Computed values

Compound & Space group & Functional & Mean interband ε2 from 800 to 2500 nm \\
\hline
Sr5Ga2Al3Sn & P-6m2 & DFT (r2SCAN) & 21 \\
hexagonal InNbTe$_2$ & P$\bar{6}$m2, No. 187 & r2SCAN+rVV10 & 22 \\